First-principles data

PBEsol gives Zr3TiO8 [I-42m] an E_form of -3.4 eV atom⁻¹. LDA gives W3Re [R-3m] an E_form of 0.1 eV atom⁻¹. PBE predicts that Ti2Fe3Ga [P63/mmc] (remark: doubtful) has an E_form of -0.4 eV atom⁻¹. PBEsol gives YSiGeNbO8 [I-4m2] an average electron effective mass of 2.33 m_0. PBEsol gives a sheet of AsSbSeTe2 (remark: doubtful) a valence band maximum below the vacuum level of 4.7 eV. PET-MAD-S 1.6 (machine-learned potential) gives B2 LiMg a V/N of 20 Å^3/atom. PBE gives hexagonal La2O3 [P-3m1] (+2% uniaxial strain along [0001], other dimensions held) a low-frequency dielectric constant of 35. Measurements on unstrained La2O3 (hexagonal, P-3m1) find a static permittivity of 30. SevenNet-0 (machine-learned potential) gives Ta9Co2S6 [P-62m] (-0.75% biaxial strain in the (0001) plane) a V/N of 18 Å^3/atom. HSE06 predicts that SnPBr [P3m1] has a calculated bandgap energy of 1.3 eV. PBE predicts that a 2D sheet of BiSbI6 (-2% uniaxial strain along a shortest lattice vector) has an average electron effective mass of 0.49 m_0. PBE predicts that LuNbO4 [Cmmm] has an E_form of -3.0 eV atom⁻¹. r2SCAN gives Ni4GeSi3 [P21] (at 4 GPa) a V/N of 12 Å^3/atom.